Computed values

According to ωB97M(2)//PBE0-D3(BJ), the gas-phase reaction HfCl4(AsH3) → HfCl4 + AsH3 (remark: not checked against measurements) has a BDE_298 of 31.5 kJ mol⁻¹.
According to ωB97M-V//PBE0-D3(BJ), the gas-phase reaction MoF5(NiPr2) → MoF5 + NiPr2 (remark: not checked against measurements; unsure, as CCSD(T) disagrees) has a BDE_298 of 173.7 kJ mol⁻¹, a ΔG_rxn at 298 K and 1 bar of 110 kJ mol⁻¹, a ΔG_rxn at 500 K and 1 bar of 66 kJ mol⁻¹ and a ΔG_rxn at 700 K and 1 bar of 24 kJ mol⁻¹.
According to ωB97M-V//PBE0-D3(BJ), the gas-phase reaction GeH3(NEtMe) → GeH2(NEtMe) + H has a BDE_298 of 328.5 kJ mol⁻¹, a ΔG_rxn at 298 K and 1 bar of 294 kJ mol⁻¹, a ΔG_rxn at 500 K and 1 bar of 269 kJ mol⁻¹ and a ΔG_rxn at 700 K and 1 bar of 244 kJ mol⁻¹.
According to CCSD(T)//PBE0-D3(BJ), the gas-phase reaction BMe2(OPh) → BMe2 + OPh (remark: not checked against measurements) has a BDE_298 of 496.1 kJ mol⁻¹.